We ran r2SCAN+rVV10 on SrLu2Te4 (C2/m) and found that its ρ is 6.42 g cm⁻³, its energy relative to the most stable decomposition products is 17 meV atom⁻¹ and its E_coh per atom is 4.70 eV per atom.

When LiNi2FeO4 (I4/mmm) (transition: Néel) is calculated with r2SCAN linear response, the linear-response Curie–Weiss temperature ΘCW is -469 K, the spin-wave bandwidth (linear response) is 206 meV and the magnon velocity from linear response is 41.2 km/s.

When CsRbSn2I6 (Fm-3m) is calculated with r2SCAN+rVV10, the magnetic moment is 0.00 Bohr magnetons per atom.

We ran PBE on La2Ce5O10Te2 (I4/mmm) and found that its enthalpy of formation is -3.18 eV per atom.

When strontium digermanide (P6_3/mmc) is calculated with r2SCAN, the ρ is 5.04 g cm⁻³, the E_coh per atom is 3.70 eV per atom and the DOS at EF is 0.217 per eV per atom.

When hafnium(IV) oxide (P4/nmm) is calculated with HSE06, the theoretical smallest direct gap is 4.66 eV. In the lab, HfO2 (phase not stated) shows a smallest direct gap of 5.9 eV.

When SnReF6 (R-3) is calculated with r2SCAN, the ρ is 5.32 g cm⁻³ and the E_coh per atom is 4.33 eV per atom.

We ran r2SCAN on Rb2CuF4 (Cmce) and found that its V/N is 17.1 Å^3/atom.